Simulation summary

(3-aminopropyl)triethoxysilane adsorbed on amorphous SiO2 with 4.1 F per nm² (molecular adsorption, coverage 0.69 nm⁻²) was studied in r2SCAN+rVV10 (remark: not checked against measurements; one small patch, and a learned potential made the glass; the surface is metastable, as it has a lower form), where its binding energy to the surface (negative if bound) equals -1.29 eV.
Within r2SCAN+rVV10, a top Hf atom (originally bonded to 5 F and 1 O) carrying 3 CH3 (the surface has 3 F fewer) on non-crystalline HfO$_{2}$ with 6.7 F atoms per square nanometre (1.19 nm^2 surface supercell) (remark: one patch of a glass that a learned potential made; the surface is metastable, as it has a lower form) is found to have a Bader charge on Hf of 2.48 e, a sum of the Bader charges of the ligands of -1.64 e, an outward displacement Δz of the hafnium atom of -0.03 Å, a length of the shortest bond between Hf and a surface atom of 1.98 Å and a number of surface atoms still bonded to the Hf atom of 3.
the gas-phase ligand exchange SiCl(CH3)3 + AlH3 → SiH(CH3)3 + AlH2Cl was studied in ωB97X-D3(BJ), where its interatomic distance R(Si-H) of the newly created bond in the first product equals 1.49 Å, its MBO of the newly formed Si–H bond in product 1 equals 0.94, its q$_{Hirshfeld}$(Si) in product 1 equals 0.36 e, its new Al–Cl bond length in the second product equals 2.10 Å, its MBO of the newly formed Al–Cl bond in product 2 equals 1.18 and its q$_{Hirshfeld}$(Al) in product 2 equals 0.52 e.
Within LAK on r2SCAN geometries, an O atom (bonded to 2 In and 1 Ga; to 3 In and 1 Ga without the defect; 3.23 Å from the defect) at an O vacancy holding two H (charge +2; as one H on metal and a hydroxyl; the missing O was bonded to 2 Ga and 1 Zn; nearest metals Ga at 1.8 Å, Ga at 1.9 Å, Zn at 2.5 Å, Zn at 3.9 Å and Ga at 3.9 Å) in InGaZnO$_{4}$ in the amorphous state (remark: such values missed their lab check; a learned potential made the glass) is found to have an electric quadrupole coupling constant C_Q of the O-17 nucleus of 4.19 MHz.
Within LAK on r2SCAN+rVV10 geometries, 2H-MoS$_{2}$ (P63/mmc) with 12.5% of the Mo atoms replaced by Re (2.3×10²¹ cm⁻³) (bulk layered material, ordered neutral dopants, lattice constants fixed at pristine r2SCAN+rVV10 values, SOC neglected) (remark: not checked against measurements) is found to have a doped-to-undoped band velocity ratio at the Fermi surface, corrected for supercell band folding of 1.04, an unfolded spectral weight at the Fermi level of 89 %, a fraction of the band's weight on rhenium at the Fermi surface of 14 % and a replaced-atom character of the undoped band at the Fermi surface of 9.0 %.
Within r2SCAN, cubic Si in Fd$\bar{3}$m (under hydrostatic tension) is found to have a relative volume change at 0.8% mean linear strain of 2.4 %, a relative volume change at 2% mean linear strain of 6.1 %, a relative volume change at 4% mean linear strain of 12.5 %, a relative volume change at 6% mean linear strain of 19.1 %, a relative volume change at 8% mean linear strain of 26.0 % and a relative volume change at 10% mean linear strain of 33.1 %.
Within transition-state theory on rev-vdW-DF2//r2SCAN+rVV10, H2O adsorbed on a full inhibitor layer of acetic acid (bound by AcOH → C2H3O2* + ½ H2; 7.4 per nm²) on clean (110) facet of W (1.48 nm² periodic slab, gas held at 10 Pa) (remark: r2SCAN+rVV10 missed its lab check on layers' densities and losses) is found to have a lg θ$_{eq}$ for molecular adsorption at 250 °C, with no reactions considered of -10.6.
interstitial Cu in amorphous Y$_{2}$O$_{3}$ (defect charge 0, ensemble average over cells) was studied in DD-PBE0 on r2SCAN geometries (remark: not checked against measurements; a learned potential made the glass; charge or spin leaves the guest in some cells), where its diffusion barrier for 10 Å of travel starting at the global-minimum site equals 2.86 eV.
Within r2SCAN+rVV10, the reaction CHO2* + H* → HCOOH at a full inhibitor layer of HCOOH (bound by HCOOH + OH* → CHO2* + H2O; 4.5 per nm²) on amorphous Al$_{2}$O$_{3}$ with 7.2 OH/nm² (simulation cell cross-section 1.11 nm²) (remark: one patch of a glass that a learned potential made; other bonds change too; the slab has a lower form) is found to have a d$_{TS}$(H–O) of the bond formed in the reaction of 1.05 Å, a d$_{TS}$(O–H) of the bond cleaved in the reaction of 1.47 Å, a d$_{TS}$(O–Al) of the bond cleaved in the reaction of 3.50 Å, a lower bound on the imaginary frequency of the transition state of 220 cm⁻¹ and an E$_{a}$(with ZPE) − E$_{a}$(without ZPE) of -0.09 eV.
Within PBE0-D3(BJ)//ωB97X-D3(BJ), the dissociative attachment process e + SiF(NH$_{3}$) → F⁻ + Si(NH$_{3}$) in the gas phase (remark: not checked against measurements) is found to have a thermochemical threshold at 0 K of 2.52 eV.
Within ωB97M-V/SMD//B3LYP-D4 with no outer waters, aqueous [Zr(H2PO4)(OH)(H2O)6]²⁺ (dodecahedral, singlet, ligand bound by 1 phosphoryl O, protonated at phosphoryl O ×2; ligand, in any protonation state: phosphate) is found to have a Wiberg bond order from Zr to the ligand's phosphoryl O of 0.61, a bond order between zirconium and coordinated OH⁻ from Wiberg analysis of 0.94, a Zr–O$_{w}$ Wiberg bond index (min) of 0.30 and a largest Zr–water Wiberg bond order of 0.36.
an intermediate of the gas-phase abstraction RhCl3 + CH3 → RhCl2 + CH3Cl (doublet, with both the old and the new bonds) was studied in ωB97X-D3(BJ), where its total Hirshfeld charge of the reactant 1 fragment equals -0.17 e and its excess of spin-up over spin-down electrons on the first reactant's atoms equals 1.00.
Al(CH2CHCH2)(N(CH3)2)2 adsorbed on Al/Rh-terminated RhAl(110) was studied in rev-vdW-DF2, where its d_Al–N of the adsorbed species equals 1.99 Å and its d_C–N of the adsorbed species equals 1.48 Å.
Within scalar-relativistic ωB97M-V, the isolated neutral Ca–Ga diatomic system (lowest-lying state found, measured from the free-atom dissociation limit) (remark: not checked against measurements) is found to have a pair potential V(r) at r = 0.5 Å of 1149.0 eV, a pair potential V(r) at r = 0.6 Å of 614.6 eV, a pair potential V(r) at r = 0.7 Å of 358.8 eV, a pair potential V(r) at r = 0.8 Å of 225.5 eV, a pair potential V(r) at r = 0.9 Å of 148.2 eV and a pair potential V(r) at r = 1 Å of 99.06 eV.
NbN in Fm-3m (in shear on (110) along [1-10], other stresses relaxed) was studied in r2SCAN (remark: in r2SCAN the structure is unstable, or nearly so, even before it's strained), where its Nb-N bond length (most elongated bond of this type) under a shear strain of 17.5% equals 2.468 Å and its Nb-N bond length (most elongated bond of this type) under a shear strain of 21% equals 2.530 Å.
Within ωB97M(2) with measured sublimation enthalpies, the reaction Rh(acac)(cod)(g) + 53/2 O3(g) → Rh(s) + 13 CO2(g) + 7 H2(g) + 53/2 O2(g) + 5/2 H2O(g) (acac: acetylacetonate, cod: 1,5-cyclooctadiene) (remark: the same calculation in ωB97M-V missed its lab check) is found to have a change in enthalpy on reaction, ΔH, at 298 K of -104.31 eV.